{"compound": "TaAu2Al", "space_group": "P63/mmc", "method": "r²SCAN", "density of states within about 0.2 eV of the Fermi level [states/eV per atom]": 0.464}